Computed values

Q: What does r²SCAN give for a (001) slab of Ga<sub>3</sub>Pd<sub>2</sub>Mg<sub>2</sub> (about 12 Å thick, orientation given in the ordered crystal's axes, with indium in place of the outermost gallium)?
A: The vacuum work function is 4.0 eV.